Q: What does PET-MAD-S 1.6 (machine-learned potential) give for the neutral point defect V_Cl (site 3 of 3) in Ru2Cl5I (Amm2, No. 38) (32-atom cell, from the pure elements) (remark: doubtful: it includes the strain energy of another functional's geometry)?
A: The defect formation energy is 2.76 eV.

Q: What does MACE-MPA-0 (machine-learned potential) give for a neutral Ga interstitial in Zr6NiGa2 (P-62m) (27-atom cell, from the pure elements)?
A: The defect formation energy is 1.07 eV.

Q: What does SCAN+rVV10 give for the neutral point defect V_O (2-fold site) in BaCa2As2O8 (R-3, No. 148) (26-atom cell, from the pure elements) (remark: doubtful: it includes the strain energy of another functional's geometry)?
A: The defect formation energy is 2.91 eV.

Task: estimate the r2SCAN meta-GGA result for the neutral point defect V_O in Ba4Cu3O6Se (Im-3m, No. 229) (28-atom cell, from the pure elements).
Answer: defect formation energy 2.80 eV

Task: estimate the PET-OMat-S (machine-learned potential) result for a neutral Al vacancy in Ga2AlPSb2 (I-4m2) (30-atom cell, from the pure elements).
Answer: defect formation energy 1.86 eV

Task: estimate the DFT (PBEsol) result for the neutral point defect V_Cu in Co4NiCu3 (R-3m, No. 166) (32-atom cell, from the pure elements).
Answer: defect formation energy 1.47 eV

Q: What does DFT-LDA give for the neutral point defect V_As in CdIn2SiAs4 (I-42m, No. 121) (32-atom cell, from the pure elements) (remark: doubtful: it includes the strain energy of another functional's geometry)?
A: The defect formation energy is 2.70 eV.

Q: What does r2SCAN meta-GGA give for the neutral point defect V_Ge (site 3 of 3) in SiGe (C2, No. 5) (30-atom cell, Ge-rich)?
A: The defect formation energy is 3.59 eV.

Q: What does HSE06 hybrid DFT give for the neutral point defect Y_Zn (site 4 of 4) in YSc3Zn8 (P3m1, No. 156) (36-atom cell, from the pure elements) (remark: doubtful: it includes the strain energy of another functional's geometry)?
A: The defect formation energy is 1.92 eV.

Q: What does OFR2 give for the neutral point defect In_Ga (site 2 of 2) in ScInGaN3 (C2, No. 5) (36-atom cell, from the pure elements) (remark: doubtful: it includes the strain energy of another functional's geometry)?
A: The defect formation energy is 0.50 eV.

Q: What does MACE-MPA-0+D3(BJ) (machine-learned potential) give for the neutral point defect Ge_Zn (4-fold site) in Zn4SnGeO8 (C2/m, No. 12) (28-atom cell, from the pure elements)?
A: The defect formation energy is 1.86 eV.

Q: What does PET-OMAD-S (machine-learned potential) give for a neutral C vacancy (site 1 of 3) in Nb5WC3N3 (P3m1) (48-atom cell, from the pure elements)?
A: The defect formation energy is 1.23 eV.

Task: estimate the HSE06 hybrid DFT result for the neutral point defect La_Ga (4-fold site) in La2Pt4Ga3Si (P-4m2, No. 115) (30-atom cell, from the pure elements) (remark: doubtful: it includes the strain energy of another functional's geometry).
Answer: defect formation energy 1.80 eV

Q: What does r2SCAN meta-GGA give for a neutral Al interstitial in Ir2Al3 (P-3m1) (45-atom cell, Al-rich) (remark: doubtful)?
A: The defect formation energy is -1.12 eV.

Task: estimate the BEEF-vdW result for the neutral point defect V_Mo (site 2 of 4) in Mo7Ag (C2/m, No. 12) (32-atom cell, Ag-rich) (remark: doubtful: it includes the strain energy of another functional's geometry).
Answer: defect formation energy 2.14 eV

Q: What does r2SCAN meta-GGA give for a neutral Zn vacancy (6-fold site) in MgCu6Zn6 (P6/mmm) (39-atom cell, from the pure elements)?
A: The defect formation energy is 1.20 eV.

Task: estimate the DFT (PBEsol) result for the neutral point defect V_Ag (next to 11 Ag and 1 Rh) in RhAg8 (I4/mmm, No. 139) (27-atom cell, Rh-rich).
Answer: defect formation energy 1.27 eV

Q: What does r²SCAN+rVV10 give for the neutral point defect Pd_i in Pd3Bi2S2 (I213, No. 199) (28-atom cell, from the pure elements) (remark: doubtful: it includes the strain energy of another functional's geometry)?
A: The defect formation energy is 0.48 eV.

Q: What does MACE-MPA-0 (machine-learned potential) give for a neutral Al vacancy (14-fold site) in Ti2Co4Al3 (P-3m1) (36-atom cell, from the pure elements)?
A: The defect formation energy is 1.80 eV.

Task: estimate the SevenNet-l3i5 (machine-learned potential) result for the neutral point defect V_Au (site 3 of 3) in PtAu3 (Pmm2, No. 25) (32-atom cell, Pt-rich).
Answer: defect formation energy 0.70 eV

Q: What does PBEsol+D3(BJ) give for the neutral point defect V_Ga in GaGeSe (R-3m, No. 166) (24-atom cell, from the pure elements)?
A: The defect formation energy is 2.38 eV.

Task: estimate the r2SCAN meta-GGA result for the neutral point defect V_Se in SrLaTeSe (R3m, No. 160) (28-atom cell, from the pure elements).
Answer: defect formation energy 5.09 eV

Task: estimate the BLYP result for a neutral Te-on-Cd antisite (site 3 of 4) in Cd4Zn2S5Te (Cm) (24-atom cell, from the pure elements) (remark: doubtful: it includes the strain energy of another functional's geometry).
Answer: defect formation energy 3.35 eV

Q: What does HSE06 hybrid DFT give for a neutral As-on-Ge antisite (site 1 of 2) in La8Ge5As (I-4) (28-atom cell, from the pure elements) (remark: doubtful: it includes the strain energy of another functional's geometry)?
A: The defect formation energy is -1.29 eV.